{"formula": "rhombohedral BaTiO3", "sg": "R3m", "case": "-0.8% biaxial strain in the (0001) plane", "xc": "GW (G0W0@PBE)", "calculated VBM–CBM gap [eV]": 4.20, "experiment": "unstrained BaTiO3 (perovskite, P4mm): band gap = 3.3 eV (approximate)"}
{"formula": "GaAl2BN4", "sg": "Pm", "case": "at 3 GPa", "xc": "HSE06@PBE", "calculated VBM–CBM gap [eV]": 4.62}